ωB97M-V//ωB97X-D3(BJ) run on gaseous MnCp(C2Me2)(CO)⁺, doublet, cation of: (2-butyne)(carbonyl)(cyclopentadienyl)manganese (remark: a ground state's spin is unsure) finished: relative electronic energy of the sextet state with respect to the doublet = -0.19 eV, E_elec(S = 3/2) − E_elec(S = 1/2) = -0.11 eV